First-principles data

Crystal & Space group & Case & Functional & Remark & Result \\
\hline
gallium arsenide & - & missing As atom complexed with Si incorporated on the As sublattice, charge +1, spin 1/2, about Cs symmetry, nucleus: Si with 4 Ga at 2.35 to 2.42 Å, part of the defect, 6.15 Å from the atom with the most spin & r2SCAN on HSE06 geometries & this charge is never the stable one; the isotropic part lacks core polarization & isotropic ²⁹Si hyperfine coupling a 1.03 MHz; axial ²⁹Si hyperfine coupling b (A∥ = a + 2b) -0.26 MHz \\
amorphous In-Ga-Zn-O (In:Ga:Zn = 1:3:6) & - & O atom (bonded to 3 Ga; 3.87 Å from the defect) at an O vacancy holding two H (charge +2; as one H on metal and a hydroxyl; the missing O was bonded to 1 Ga and 3 Zn; nearest metals Ga at 1.6 Å, Zn at 2.1 Å, Zn at 2.1 Å, Zn at 2.6 Å and In at 3.4 Å) & r2SCAN meta-GGA & such values missed their lab check; a learned potential made the glass & quadrupole coupling C_Q of ¹⁷O 4.19 MHz; field-gradient asymmetry η 0.50 \\
Si(001)-(2×1) slab with the remaining surface sites passivated by hydrogen & - & band of the Ge-B stretch of BH2 bonded to Ge and Si (mixed with the wag of BH2 bonded to Ge and Si; bend of SiH bonded to B and two Si; the higher in wavenumber of 2 such; one mode per cell) at the reacting site after the step BH3(g) → BH2* + H* (at the two atoms of one dimer (bare Si and bare Ge)), cell area 2.4 nm² & rev-vdW-DF2 & other bonds also changed, which the equation doesn't show; the product may have lower forms & mean length of the stretching bonds 2.004 Å \\
amorphous In-Ga-Zn-O (In:Ga:Zn = 10:1:1) & - & In atom (bonded to 5 O and 1 H; to 5 O without the defect; 1.99 Å from the defect) at an O vacancy holding one H (charge -1; as H on metal; the missing O was bonded to 3 In and 1 Zn; nearest metals In at 2.1 Å, In at 2.1 Å, Zn at 2.2 Å, In at 2.6 Å and Zn at 3.7 Å) & LAK on r2SCAN geometries & such values missed their lab check, which had only other elements; a learned potential made the glass; it may ionize in a larger cell; metals trap two of the electrons, and in HSE06 such forms are almost never as stable as charge +1 & quadrupole coupling C_Q of ¹¹⁵In -301 MHz \\
AlI$_3$ on Al/Ir-terminated IrAl(110) in the presence of preadsorbed iridium (15.6 × 10¹⁴ atoms/cm²) & - & surface cell area 1.02 nm² & rev-vdW-DF2 & this method missed its lab check on clean surfaces; a bond is so stretched that an adsorbate may be little more than its pieces; an adsorbed state may be short-lived; it may split as it lands & adsorption energy (negative if bound) -3.73 eV \\
baddeleyite (zirconium dioxide) & - & Mg incorporated on the Zr sublattice complexed with C incorporated on the O sublattice, charge -2, on the O site with 3 Zr at 2.05 to 2.16 Å, atom: C with 1 O at 1.54 Å and 3 Zr at 2.17 to 2.34 Å, part of the defect & HSE06 ΔSCF on r2SCAN geometries & such values missed their lab check & core-level C 1s binding-energy shift (relative to interstitial C at charge +4) -10.40 eV \\
amorphous Ga$_2$O$_3$ (a-Ga$_2$O$_3$) & - & Ga atom (bonded to 4 O at 1.79 to 1.93 Å) (the lower in coupling of 2 such), quenched sample no. 6, free of defects & r2SCAN meta-GGA & such values missed their lab check; a learned potential made the glass & quadrupole coupling C_Q of ⁷¹Ga -30.1 MHz; field-gradient asymmetry η 0.41 \\
SiHCl$_3$* scission to SiCl$_3$* + H* on Si-terminated IrSi (011) (axis convention b < a < c) precovered by 19.1 Ir nm⁻² & - & surface cell area 1.57 nm² & r2SCAN+rVV10//rev-vdW-DF2 & the same calculation in rev-vdW-DF2 missed its lab check on clean surfaces' barriers; further bonds break past the saddle & energy of the transition state relative to the gas-phase reactant -0.58 eV \\
reaction MoCp2Cl2* → Mo(cyclo[CCHCHCHCH])CpCl2* + H* on Mo(110) precovered with 9.1 CO per nm² & - & surface cell area 1.75 nm² & harmonic transition-state theory on RPBE//rev-vdW-DF2 & an adsorbed state may be short-lived; may be too fast, as any rise to the separated fragments isn't counted; the reactant is unbound in this method, so this means little & log10 of the forward rate constant in s⁻¹ (200 °C) -4.2; log10 of the forward rate constant in s⁻¹ (300 °C) -1.3; log10 of the forward rate constant in s⁻¹ (400 °C) 0.7 \\
aluminum nitride & - & missing Al atom complexed with Zn incorporated on the Al sublattice, charge 0, spin 1, about Cs symmetry, nucleus: Al with 4 N at 1.87 to 1.88 Å, 3.82 Å from the atom with the most spin, mean of 2 alike & DD-PBE0 on HSE06 geometries & the ground state is unsure; may be spin-contaminated; the isotropic part lacks core polarization & isotropic ²⁷Al hyperfine coupling a -14.0 MHz; axial ²⁷Al hyperfine coupling b (A∥ = a + 2b) 0.66 MHz \\
clean InAs(001)-β2(2×4) & - & reaction AsH2C(CH3)3(g) → AsHC(CH3)3* + H* (dissociative adsorption) at the two atoms of one dimer (bare As and bare As), the dimer is a top one, 2.96 nm² cell & HSE06-D3(BJ)//r2SCAN+rVV10 & r2SCAN+rVV10 missed its lab check on barriers; the adsorbed state is at another site & activation barrier (from the adsorbed state) 1.59 eV \\
interstitial O near the interface of SiO$_2$ on the polar faces of Al$_{0.25}$Ga$_{0.75}$N & - & 0.4 Å into the amorphous SiO2 from interface 2, the N face, (000-1), of Al0.25Ga0.75N against SiO2, bonded to 1 N + 1 Si at charge +1, bonded to 1 Al + 1 Ga + 1 Si at charge -2, Fermi level at the VBM of Al0.25Ga0.75N, against O2 molecules & r2SCAN meta-GGA & one site in one model; not checked against measurements & formation energy (charge 0) -0.13 eV; formation energy (charge -1) 2.62 eV \\
nitrogen dangling bond with three Ga neighbours plus an added F atom, near the interface of SiO$_2$ grown on the polar faces of GaN & - & N-face GaN(000-1)/SiO$_2$, interface no. 2, 1.1 Å on the GaN side & HSE06 hybrid DFT & one site in one model; the site was built around H, so may be tight; a lower structure may be missing; not checked against measurements & binding energy (positive if bound) relative to interstitial F 4.9 Å into the GaN (Fermi level at the VBM of GaN) 3.53 eV; binding energy (positive if bound) relative to interstitial F 4.9 Å into the GaN (Fermi level at mid-gap of GaN) 1.92 eV \\
the aqueous conversion of [Sn(C2H8N2)(OH)]⁺ (distorted trigonal pyramidal, singlet, ligand bound by 2 amine N) to [Sn(C2H8N2)(OH)(H2O)]⁺ (seesaw, singlet, ligand bound by 2 amine N) & - & balanced by liquid water; ligand, in any protonation state: ethylenediamine & r2SCAN-D4/SMD//B3LYP-D4 with no outer waters & not checked against measurements & standard Gibbs energy change at 25 °C 5.0 kJ/mol \\
AlH(CH$_3$)$_2$* dissociation to Al(CH$_3$)$_2$* + H* on the (100) face of Al-terminated RuAl carrying 11.2 CO per nm² & - & surface cell area 1.07 nm² & r2SCAN+rVV10//rev-vdW-DF2 & the same calculation in rev-vdW-DF2 missed its lab check on clean surfaces' barriers; the surface itself rearranges; the layer rearranges into a higher form than its reference, and a lower one may exist; it binds differently on the clean surface & energy of the transition state less that on the clean surface, both relative to the gas 1.63 eV \\
*CH$_3$CH$_2$OH → *CH$_3$CHOH + *H on PF$_3$*-precovered Ru(0001), 2.9 PF$_3$* nm⁻² & - & surface cell area 1.02 nm² & r2SCAN+rVV10//rev-vdW-DF2 & not checked against measurements & reaction energy (each species adsorbed separately) -0.11 eV \\
C_Si near the SiO$_2$/4H-SiC polar-face interfaces (model 3) & - & 0.8 Å into 4H-SiC from interface 1, the Si face (0001) against SiO$_2$, site bonded to 3 C + 1 O & HISS & one site in one model; the same calculation in HSE06 missed its lab check & transition level above valence band of 4H-SiC (0/-1) 2.85 eV; transition level above valence band of 4H-SiC (-1/-2) 3.55 eV \\
amorphous InGaZnO4 (cooled at 3 K/ps) & - & O atom (bonded to 1 In, 1 Ga and 2 Zn at 1.85 to 2.25 Å), defect-free, quenched sample 6 & r2SCAN meta-GGA & such values missed their lab check; a learned potential made the glass & quadrupole coupling C_Q of ¹⁷O 2.57 MHz; field-gradient asymmetry η 0.40 \\
TaN & P-62m & Cr migration by the vacancy mechanism, on Ta's site, paired with a vacancy of Ta & r2SCAN meta-GGA & not checked against measurements; may not be converged with the cell's size & solute-vacancy binding energy (positive if they attract) -0.17 eV \\
amorphous In-Ga-Zn oxide (In:Ga:Zn = 1:2:1) & - & O atom (bonded to 2 In and 2 Ga; 3.55 Å from the defect) at an O vacancy holding one H (charge +1; as H on metal; the missing O was bonded to 2 In, 1 Ga and 1 Zn; nearest metals Zn at 2.0 Å, In at 2.2 Å, In at 2.3 Å, Ga at 2.5 Å and In at 3.3 Å) & HSE06 on r2SCAN geometries & such values missed their lab check; a learned potential made the glass & quadrupole coupling C_Q of ¹⁷O 2.27 MHz \\
single Bi atom adsorbed on W(110) & - & - & r2SCAN+rVV10 & this method missed its lab check on barriers & hopping diffusion barrier in the easiest direction 0.573 eV \\
boron-doped amorphous silica (4 B per 15 Si, Si$_{30}$B$_8$O$_{72}$ supercell) & - & reaction Si-O + HCl → Si-Cl + H-O of one molecule with one Si-O bond, at one 1.63 Å bond picked for a low product, with the attacked Si bonded to 4 O, and the leaving O to 1 B and 1 Si at an angle of 137° to the bond, with the molecule beside it, before it reacts & r2SCAN+rVV10 & the glass is a bond-switching model & Bader charge of the attacked Si 3.27 e; Bader charge of the leaving O -1.63 e; Bader charge of the molecule's Cl -0.31 e; Bader charge of the transferred H 0.33 e \\
α-cristobalite SiO2(101) with 4.9 single silanols per nm² & - & band of the symmetric C-H stretch of CH3 bonded to C (one mode per cell) at the reacting site after the step Hf-O-H* + ZnEt2 → Hf-O-ZnEt* + C2H6 (earlier: HfCl4 binds at O-H and loses Cl as HCl, then H2O replaces the grafted group's Cl with OH, releasing HCl (three times)), 1.6 nm² cell & DFT (PBEsol) & not checked against measurements; another conformer than in r2SCAN+rVV10; the product may have lower forms; rough, from few k-points & infrared intensity (per cell, summed over both in-plane directions) 65 km/mol \\
reaction SiBr* + H* → HBr* + Si* on Mo/Si-terminated tetragonal MoSi2(110) & - & - & RPBE//rev-vdW-DF2 & the path's real top is probably higher; only an estimate, as no saddle converged & activation barrier from the separately adsorbed reactants 1.11 eV \\